First-principles data

gas-phase reaction GeH3(OiPr) → GeH3 + OiPr; PBE0-D3(BJ); d(Ge-O) to the leaving ligand in the reactant: 1.775 Å; total Wiberg-Mayer bond order to the leaving ligand: 0.80; relaxed force constant of the breaking bond: 380 N/m; net Bader charge on the leaving group in the reactant: -0.63 e; vertical electronic dissociation energy (unrelaxed fragments): 368 kJ mol⁻¹
gas-phase reaction GeCl3(OPh) → GeCl3 + OPh; PBE0-D3(BJ); d(Ge-O) to the leaving ligand in the reactant: 1.751 Å; total Wiberg-Mayer bond order to the leaving ligand: 0.77; relaxed force constant of the breaking bond: 392 N/m; net Bader charge on the leaving group in the reactant: -0.59 e; vertical electronic dissociation energy (unrelaxed fragments): 311 kJ mol⁻¹
gas-phase reaction GeMe3(OEt) → GeMe3 + OEt; PBE0-D3(BJ); d(Ge-O) to the leaving ligand in the reactant: 1.792 Å; total Wiberg-Mayer bond order to the leaving ligand: 0.75; relaxed force constant of the breaking bond: 350 N/m; net Bader charge on the leaving group in the reactant: -0.67 e; vertical electronic dissociation energy (unrelaxed fragments): 396 kJ mol⁻¹
gas-phase reaction Ge(OSiMe3)4 → Ge(OSiMe3)3 + OSiMe3; PBE0-D3(BJ); d(Ge-O) to the leaving ligand in the reactant: 1.736 Å; total Wiberg-Mayer bond order to the leaving ligand: 0.79; relaxed force constant of the breaking bond: 429 N/m; net Bader charge on the leaving group in the reactant: -0.64 e; vertical electronic dissociation energy (unrelaxed fragments): 476 kJ mol⁻¹
the gas-phase reaction Ge(OEt)2 → Ge(OEt) + OEt; PBE0-D3(BJ); d(Ge-O) to the leaving ligand in the reactant: 1.794 Å; total Wiberg-Mayer bond order to the leaving ligand: 0.90; relaxed force constant of the breaking bond: 332 N/m; net Bader charge on the leaving group in the reactant: -0.64 e; vertical electronic dissociation energy (unrelaxed fragments): 390 kJ mol⁻¹
gas-phase reaction Ge(NMe2)(OH)3 → Ge(NMe2)(OH)2 + OH; PBE0-D3(BJ); d(Ge-O) to the leaving ligand in the reactant: 1.765 Å; total Wiberg-Mayer bond order to the leaving ligand: 0.77; relaxed force constant of the breaking bond: 394 N/m; net Bader charge on the leaving group in the reactant: -0.64 e; vertical electronic dissociation energy (unrelaxed fragments): 437 kJ mol⁻¹
gas-phase reaction Ge(OH)2 → Ge(OH) + OH; PBE0-D3(BJ); d(Ge-O) to the leaving ligand in the reactant: 1.797 Å; total Wiberg-Mayer bond order to the leaving ligand: 0.92; relaxed force constant of the breaking bond: 340 N/m; net Bader charge on the leaving group in the reactant: -0.65 e; vertical electronic dissociation energy (unrelaxed fragments): 445 kJ mol⁻¹
gas-phase reaction GeH2(OMe2) → GeH2 + Me2O; PBE0-D3(BJ); d(Ge-O) to the leaving ligand in the reactant: 2.166 Å; total Wiberg-Mayer bond order to the leaving ligand: 0.37; relaxed force constant of the breaking bond: 66 N/m; net Bader charge on the leaving group in the reactant: 0.05 e; vertical electronic dissociation energy (unrelaxed fragments): 82 kJ mol⁻¹
gas-phase reaction GeH2(thf) → GeH2 + THF, thf: tetrahydrofuran; PBE0-D3(BJ); d(Ge-O) to the leaving ligand in the reactant: 2.141 Å; total Wiberg-Mayer bond order to the leaving ligand: 0.38; relaxed force constant of the breaking bond: 73 N/m; net Bader charge on the leaving group in the reactant: 0.06 e; vertical electronic dissociation energy (unrelaxed fragments): 89 kJ mol⁻¹
gas-phase reaction Ge(NMe2)3(OH) → Ge(NMe2)3 + OH; PBE0-D3(BJ); d(Ge-O) to the leaving ligand in the reactant: 1.780 Å; total Wiberg-Mayer bond order to the leaving ligand: 0.76; relaxed force constant of the breaking bond: 365 N/m; net Bader charge on the leaving group in the reactant: -0.65 e; vertical electronic dissociation energy (unrelaxed fragments): 446 kJ mol⁻¹